DFT results

PBE0-D3(BJ) gives the gas-phase reaction Ga(tBu)3 → GaH(tBu)2 + Me2C=CH2 (remark: not checked against measurements) a reaction enthalpy at 298 K of 81.4 kJ/mol and a reaction entropy at 298 K and 1 bar of 202 J/(mol K). PW6B95-D3(BJ)//ωB97X-D3(BJ) gives the gas-phase reaction Hf(MeCp)2(CH3)2 + Si(OH)(NH2)3 → Hf(OSi(NH2)3)(MeCp)(CH3)2 + MeCpH (second reactant: a molecular model of a silanol on nitride; surface modeled: silicon nitride; MeCpH: 1-methylcyclopentadiene) (remark: not checked against measurements) a reaction enthalpy at 298 K of 1.9 kJ/mol. ωB97M-V//PBE0-D3(BJ) predicts that the gas-phase reaction AlH2(SMe) → AlH + MeSH (remark: not checked against measurements) has a reaction enthalpy at 298 K of 217.1 kJ/mol, a Gibbs energy of reaction at 298 K and 1 bar of 177 kJ/mol, a Gibbs energy of reaction at 500 K and 1 bar of 150 kJ/mol and a Gibbs energy of reaction at 700 K and 1 bar of 124 kJ/mol. ωB97M(2)//PBE0-D3(BJ) predicts that the gas-phase reaction V(OEt)4 → VH(OEt)3 + MeCHO (remark: not checked against measurements) has a reaction enthalpy at 298 K of 199.1 kJ/mol. CCSD(T)//ωB97X-D3(BJ) predicts that the gas-phase silylation AlH(CH3)2 + Si2H6 → Al(SiH3)(CH3)2 + SiH4 (remark: not checked against measurements) has a reaction enthalpy at 298 K of -4.2 kJ/mol. ωB97M-V//ωB97X-D3(BJ) predicts that the gas-phase reaction Mo(MeCp)(CO)2(NO) + Si(OH)(NH2)3 → Mo(OSi(NH2)3)(CO)2(NO) + MeCpH (second reactant: a molecular model of a silanol on nitride; surface modeled: silicon nitride; MeCpH: 1-methylcyclopentadiene) (remark: not checked against measurements; the new group bends back onto the metal, which a surface may not allow) has a reaction enthalpy at 298 K of 85.1 kJ/mol, a Gibbs energy of reaction at 100 °C and 1 bar of 86.8 kJ/mol, a Gibbs energy of reaction at 200 °C and 1 bar of 87.9 kJ/mol, a Gibbs energy of reaction at 300 °C and 1 bar of 89.2 kJ/mol and a Gibbs energy of reaction at 400 °C and 1 bar of 90.7 kJ/mol. PBE0-D3(BJ)//ωB97X-D3(BJ) gives the gas-phase addition WOF4 + HI → W(OH)F4I (remark: not checked against measurements) a reaction enthalpy at 298 K of 8.6 kJ/mol. PBE0-D3(BJ)//ωB97X-D3(BJ) predicts that the gas-phase oxidative addition MoCp2 + SiH2Cl2 → MoH(SiHCl2)Cp2 (remark: the same calculation in ωB97M-V missed its lab check on transition metals' reaction enthalpies) has a reaction enthalpy at 298 K of -186.5 kJ/mol. ωB97M(2)//PBE0-D3(BJ) gives the gas-phase reaction ZrCl3(NEtMe) → ZrHCl3 + MeN=CHMe (remark: not checked against measurements) a reaction enthalpy at 298 K of 222.0 kJ/mol. CCSD(T)//ωB97X-D3(BJ) gives the gas-phase reaction HF + SiH3OSiOSiH3 → SiHF(OSiH3)2 (second reactant: a molecular model of a twofold Si, which is a silylene; surface modeled: silica) (remark: not checked against measurements) a reaction enthalpy at 298 K of -302.7 kJ/mol. r2SCAN-D4//PBE0-D3(BJ) gives the gas-phase reaction LaI3 + NH3 → LaI2(NH2) + HI (remark: not checked against measurements) a reaction enthalpy at 298 K of 107.2 kJ/mol. r2SCAN-D4//PBE0-D3(BJ) predicts that the gas-phase reaction HfCl3(NHMe) → HfHCl3 + HN=CH2 (remark: not checked against measurements) has a reaction enthalpy at 298 K of 247.0 kJ/mol.